First-principles data

At the r2SCAN level, V_O near the m-HfO$_{2}$(001)/a-SiO$_{2}$ interface (0.8 Å into the monoclinic HfO$_{2}$ layer from interface 2, 2-fold coordinated by Hf) (remark: one site in one model; one charge is only metastable; a lower electronic state wasn't relaxed; the same calculation in HSE06 missed its lab check) shows an E$_{t}$ − E$_{V}$ (-1/-2, m-HfO$_{2}$) of 5.06 eV.